Calculated properties

compound, symmetry, theory, volume [Å³ per atom]
PbAl2TiO6, "P4/mmm, tetragonal", DFT (PBEsol), 10.0
KLaZr2O6, Pmm2, DFT (PBE), 14.5